| Formula | Symmetry | System | Theory | Remark | Formation energy in the 0 charge state with the Fermi level at the valence band maximum [eV] | Formation energy in the -1 charge state with the Fermi level at the valence band maximum [eV] |
|---|---|---|---|---|---|---|
| Ag2GaAlO4 | P-3m1 | Co(Ga), in equilibrium with the competing phases the host would decompose into | r2SCAN with HSE06 band edges | further charges may be stable | -0.07 | 2.67 |